Q: What does r2SCAN give for an O vacancy holding one H in amorphous InGaZnO4 (charge +1, with H bonded to Ga at 1.60 Å, Zn at 2.00 Å, In at 2.40 Å, and 2.65 Å from the nearest O) (remark: a learned potential made the glass; this method's wavenumbers just missed their lab check)?
A: The wavenumber of the stiffest harmonic H mode is 1755 cm⁻¹ and the QTAIM charge of H is -0.47 e.